PBEsol predicts that an isolated sheet of ReSeTe (on the lattice of WSeTe) (remark: without LO-TO splitting) has a top zone-centre optical mode of 262 1/cm.
PBEsol gives KAg2PS4 (space group I-42m) (remark: without LO-TO splitting) a top zone-centre optical mode of 515 1/cm.
PBEsol predicts that an isolated sheet of PbCl2 (on the lattice of PbBr2) (remark: without LO-TO splitting) has a top zone-centre optical mode of 176 1/cm.
MACE-MPA-0 (machine-learned potential) gives SiGe3 (space group P-6m2) (+1% uniaxial strain along [1-100]) (remark: without LO-TO splitting) a top zone-centre optical mode of 390 1/cm.
PBEsol predicts that Sc2InN3 (space group P-3m1) (on the lattice of Sc2GaN3) (remark: without LO-TO splitting) has a top zone-centre optical mode of 687 1/cm.
PBE predicts that Ga3PAsSb (space group P3m1) (remark: without LO-TO splitting) has a top zone-centre optical mode of 319 1/cm.
PBE+D3(BJ) gives WMoS2Se2 (space group Pm) (remark: without LO-TO splitting) a top zone-centre optical mode of 426 1/cm.
EAM (force field) gives PtNiCu6 (space group P4/mmm) (remark: without LO-TO splitting) a top zone-centre optical mode of 287 1/cm.